| Formula | System | Method | Remark | Solute-induced change in the work of separation per solute atom in the Rice-Wang model, solute staying where cleavage leaves it (negative = embrittling) [eV] |
|---|---|---|---|---|
| sigma-5 (210)[001] symmetric tilt grain boundary in fcc Al with O impurity | area per solute atom of 0.89 nm² | RPBE | only its sign in r2SCAN was checked against measurements | -0.40 |